Relaxed structures from a DFT study of atomic Cl adsorbed on Al-terminated Al3Ta(110) precovered with 2.9 I per nm²

They can include metastable forms and reference structures, such as a clean host or a free molecule. Learned potentials proposed many of the starting structures, and made any amorphous part.

A slab (Al66ClI4Ta18), relaxed in rev-vdW-DF2 with the first 48 atoms held:
89
Lattice="10.8783 0 0 -2.7196 12.8247 0 0 0 25" pbc="T T F"
Al 1.36 2.138 6
Al 4.079 2.138 6
Al 6.799 2.138 6
Al 9.518 2.138 6
Al -1.36 6.412 6
Al 1.36 6.412 6
Al 4.079 6.412 6
Al 6.799 6.412 6
Al -1.36 10.687 6
Al 1.36 10.687 6
Al 4.079 10.687 6
Al 6.799 10.687 6
Al 0 0 7.36
Ta 2.72 0 7.36
Al 5.439 0 7.36
Ta 8.159 0 7.36
Ta 0 4.275 7.36
Al 2.72 4.275 7.36
Ta 5.439 4.275 7.36
Al 8.159 4.275 7.36
Al 0 8.55 7.36
Ta 2.72 8.55 7.36
Al 5.439 8.55 7.36
Ta 8.159 8.55 7.36
Al 1.36 2.138 8.72
Al 4.079 2.138 8.72
Al 6.799 2.138 8.72
Al 9.518 2.138 8.72
Al -1.36 6.412 8.72
Al 1.36 6.412 8.72
Al 4.079 6.412 8.72
Al 6.799 6.412 8.72
Al -1.36 10.687 8.72
Al 1.36 10.687 8.72
Al 4.079 10.687 8.72
Al 6.799 10.687 8.72
Ta 0 0 10.079
Al 2.72 0 10.079
Ta 5.439 0 10.079
Al 8.159 0 10.079
Al 0 4.275 10.079
Ta 2.72 4.275 10.079
Al 5.439 4.275 10.079
Ta 8.159 4.275 10.079
Ta 0 8.55 10.079
Al 2.72 8.55 10.079
Ta 5.439 8.55 10.079
Al 8.159 8.55 10.079
Al 1.361 2.132 11.423
Al 4.077 2.13 11.423
Al 6.802 2.134 11.423
Al 9.514 2.136 11.422
Al 1.367 6.418 11.423
Al 4.078 6.418 11.423
Al 6.8 6.417 11.422
Al 9.513 6.419 11.421
Al -1.356 10.68 11.423
Al 1.356 10.68 11.424
Al 4.077 10.685 11.419
Al 6.801 10.685 11.419
Ta -0.001 4.281 12.731
Ta 5.439 4.273 12.727
Ta -0.001 12.819 12.723
Ta 8.159 0.006 12.771
Ta 2.722 8.556 12.766
Ta 8.156 8.552 12.766
Al 0 8.549 12.934
Al 0.006 0.018 12.985
Al 5.433 0.017 12.982
Al 5.438 8.534 12.974
Al 2.72 4.276 13.076
Al 8.158 4.274 13.07
Al 1.378 2.122 14.13
Al 4.059 2.122 14.128
Al 6.803 2.132 14.137
Al 9.516 2.132 14.136
Al 1.379 6.426 14.135
Al 4.071 6.422 14.133
Al 6.801 6.421 14.132
Al 9.499 6.426 14.135
Al -1.385 10.696 14.131
Al 1.383 10.697 14.134
Al 4.09 10.682 14.059
Al 6.789 10.681 14.059
Cl -0.002 10.521 16.066
I -0.004 1.869 16.549
I 5.448 1.875 16.549
I -0.004 6.557 16.536
I 5.439 6.651 16.551

A slab (Al66ClI4Ta18), relaxed in rev-vdW-DF2 with the first 48 atoms held:
89
Lattice="10.8783 0 0 -2.7196 12.8247 0 0 0 25" pbc="T T F"
Al 1.36 2.138 6
Al 4.079 2.138 6
Al 6.799 2.138 6
Al 9.518 2.138 6
Al -1.36 6.412 6
Al 1.36 6.412 6
Al 4.079 6.412 6
Al 6.799 6.412 6
Al -1.36 10.687 6
Al 1.36 10.687 6
Al 4.079 10.687 6
Al 6.799 10.687 6
Al 0 0 7.36
Ta 2.72 0 7.36
Al 5.439 0 7.36
Ta 8.159 0 7.36
Ta 0 4.275 7.36
Al 2.72 4.275 7.36
Ta 5.439 4.275 7.36
Al 8.159 4.275 7.36
Al 0 8.55 7.36
Ta 2.72 8.55 7.36
Al 5.439 8.55 7.36
Ta 8.159 8.55 7.36
Al 1.36 2.138 8.72
Al 4.079 2.138 8.72
Al 6.799 2.138 8.72
Al 9.518 2.138 8.72
Al -1.36 6.412 8.72
Al 1.36 6.412 8.72
Al 4.079 6.412 8.72
Al 6.799 6.412 8.72
Al -1.36 10.687 8.72
Al 1.36 10.687 8.72
Al 4.079 10.687 8.72
Al 6.799 10.687 8.72
Ta 0 0 10.079
Al 2.72 0 10.079
Ta 5.439 0 10.079
Al 8.159 0 10.079
Al 0 4.275 10.079
Ta 2.72 4.275 10.079
Al 5.439 4.275 10.079
Ta 8.159 4.275 10.079
Ta 0 8.55 10.079
Al 2.72 8.55 10.079
Ta 5.439 8.55 10.079
Al 8.159 8.55 10.079
Al 1.36 2.134 11.422
Al 4.076 2.137 11.414
Al 6.802 2.136 11.415
Al 9.518 2.133 11.422
Al 1.364 6.415 11.421
Al 4.081 6.423 11.423
Al 6.797 6.424 11.425
Al 9.513 6.417 11.422
Al -1.358 10.68 11.421
Al 1.361 10.679 11.419
Al 4.078 10.68 11.419
Al 6.798 10.681 11.42
Ta -0.001 4.267 12.744
Ta 0.005 12.819 12.74
Ta 5.436 12.817 12.742
Ta 5.439 4.289 12.751
Ta 2.72 8.548 12.752
Ta 8.157 8.561 12.759
Al 5.438 8.568 12.929
Al 0.001 0.009 12.988
Al 0 8.556 12.951
Al 2.72 12.804 13.026
Al 2.714 4.281 13.052
Al 8.163 4.285 13.057
Al 4.091 2.126 14.041
Al 6.789 2.127 14.043
Al 1.388 2.125 14.133
Al 9.489 2.127 14.133
Al 1.38 6.434 14.125
Al 4.069 6.436 14.134
Al 6.809 6.44 14.137
Al 9.492 6.439 14.129
Al -1.37 10.689 14.135
Al 1.377 10.671 14.132
Al 4.059 10.668 14.135
Al 6.814 10.685 14.139
Cl 5.435 6.647 16.08
I 0.003 1.806 16.533
I 0 6.452 16.528
I 0.005 10.649 16.546
I 5.434 10.591 16.545

A slab (Al66ClI4Ta18), relaxed in rev-vdW-DF2 with the first 48 atoms held:
89
Lattice="10.8783 0 0 -2.7196 12.8247 0 0 0 25" pbc="T T F"
Al 1.36 2.138 6
Al 4.079 2.138 6
Al 6.799 2.138 6
Al 9.518 2.138 6
Al -1.36 6.412 6
Al 1.36 6.412 6
Al 4.079 6.412 6
Al 6.799 6.412 6
Al -1.36 10.687 6
Al 1.36 10.687 6
Al 4.079 10.687 6
Al 6.799 10.687 6
Al 0 0 7.36
Ta 2.72 0 7.36
Al 5.439 0 7.36
Ta 8.159 0 7.36
Ta 0 4.275 7.36
Al 2.72 4.275 7.36
Ta 5.439 4.275 7.36
Al 8.159 4.275 7.36
Al 0 8.55 7.36
Ta 2.72 8.55 7.36
Al 5.439 8.55 7.36
Ta 8.159 8.55 7.36
Al 1.36 2.138 8.72
Al 4.079 2.138 8.72
Al 6.799 2.138 8.72
Al 9.518 2.138 8.72
Al -1.36 6.412 8.72
Al 1.36 6.412 8.72
Al 4.079 6.412 8.72
Al 6.799 6.412 8.72
Al -1.36 10.687 8.72
Al 1.36 10.687 8.72
Al 4.079 10.687 8.72
Al 6.799 10.687 8.72
Ta 0 0 10.079
Al 2.72 0 10.079
Ta 5.439 0 10.079
Al 8.159 0 10.079
Al 0 4.275 10.079
Ta 2.72 4.275 10.079
Al 5.439 4.275 10.079
Ta 8.159 4.275 10.079
Ta 0 8.55 10.079
Al 2.72 8.55 10.079
Ta 5.439 8.55 10.079
Al 8.159 8.55 10.079
Al 1.36 2.136 11.419
Al 4.083 2.131 11.426
Al 6.794 2.133 11.427
Al 9.517 2.135 11.419
Al 1.363 6.408 11.421
Al 4.076 6.406 11.427
Al 6.8 6.402 11.425
Al 9.516 6.407 11.42
Al -1.359 10.678 11.426
Al 1.356 10.682 11.427
Al 4.081 10.682 11.43
Al 6.8 10.68 11.429
Ta 5.436 4.276 12.734
Ta 8.16 8.545 12.726
Ta 2.716 8.56 12.734
Ta 2.714 0.005 12.751
Ta 8.163 0.006 12.754
Ta 0 4.3 12.771
Al 5.438 0.019 13.005
Al 2.725 4.31 12.988
Al 8.151 4.304 12.984
Al -0.002 8.553 12.964
Al 5.439 8.562 12.998
Al 8.158 12.814 13.048
Al 1.352 2.143 14.051
Al 9.525 2.142 14.051
Al 4.052 2.159 14.14
Al 6.824 2.155 14.143
Al -1.361 6.428 14.143
Al 1.362 6.434 14.144
Al 4.096 6.418 14.145
Al 6.776 6.414 14.141
Al -1.38 10.662 14.134
Al 1.371 10.677 14.14
Al 4.065 10.678 14.147
Al 6.817 10.663 14.143
Cl -0.009 10.406 16.081
I 5.439 1.897 16.545
I 2.713 6.209 16.564
I 8.164 6.205 16.558
I 5.446 10.421 16.557

A slab (Al66ClI4Ta18), relaxed in rev-vdW-DF2 with the first 48 atoms held:
89
Lattice="10.8783 0 0 -2.7196 12.8247 0 0 0 25" pbc="T T F"
Al 1.36 2.138 6
Al 4.079 2.138 6
Al 6.799 2.138 6
Al 9.518 2.138 6
Al -1.36 6.412 6
Al 1.36 6.412 6
Al 4.079 6.412 6
Al 6.799 6.412 6
Al -1.36 10.687 6
Al 1.36 10.687 6
Al 4.079 10.687 6
Al 6.799 10.687 6
Al 0 0 7.36
Ta 2.72 0 7.36
Al 5.439 0 7.36
Ta 8.159 0 7.36
Ta 0 4.275 7.36
Al 2.72 4.275 7.36
Ta 5.439 4.275 7.36
Al 8.159 4.275 7.36
Al 0 8.55 7.36
Ta 2.72 8.55 7.36
Al 5.439 8.55 7.36
Ta 8.159 8.55 7.36
Al 1.36 2.138 8.72
Al 4.079 2.138 8.72
Al 6.799 2.138 8.72
Al 9.518 2.138 8.72
Al -1.36 6.412 8.72
Al 1.36 6.412 8.72
Al 4.079 6.412 8.72
Al 6.799 6.412 8.72
Al -1.36 10.687 8.72
Al 1.36 10.687 8.72
Al 4.079 10.687 8.72
Al 6.799 10.687 8.72
Ta 0 0 10.079
Al 2.72 0 10.079
Ta 5.439 0 10.079
Al 8.159 0 10.079
Al 0 4.275 10.079
Ta 2.72 4.275 10.079
Al 5.439 4.275 10.079
Ta 8.159 4.275 10.079
Ta 0 8.55 10.079
Al 2.72 8.55 10.079
Ta 5.439 8.55 10.079
Al 8.159 8.55 10.079
Al 1.356 2.13 11.426
Al 4.074 2.134 11.421
Al 6.804 2.133 11.421
Al 9.52 2.129 11.426
Al 1.363 6.414 11.417
Al 4.077 6.418 11.421
Al 6.801 6.416 11.422
Al 9.516 6.415 11.416
Al -1.357 10.679 11.422
Al 1.355 10.681 11.422
Al 4.078 10.681 11.423
Al 6.801 10.68 11.423
Ta 2.717 -0.001 12.721
Ta 5.439 4.276 12.747
Ta 5.441 12.822 12.722
Ta -0.001 4.271 12.761
Ta 2.714 8.562 12.768
Ta 8.162 8.562 12.768
Al -0.001 8.582 12.95
Al 0 0.009 12.99
Al 5.438 0.006 12.982
Al 5.438 8.571 12.963
Al 2.726 4.266 13.057
Al 8.151 4.264 13.059
Al -1.346 6.428 14.049
Al 1.343 6.428 14.049
Al 1.373 2.111 14.14
Al 4.061 2.106 14.128
Al 6.817 2.104 14.129
Al 9.504 2.109 14.139
Al 4.042 6.435 14.123
Al 6.833 6.433 14.122
Al -1.362 10.699 14.137
Al 1.361 10.698 14.139
Al 4.061 10.7 14.143
Al 6.816 10.7 14.142
Cl -0.001 10.481 16.095
I 5.439 1.833 16.537
I 5.436 6.468 16.516
I 0.003 1.811 16.557
I 5.438 10.693 16.55
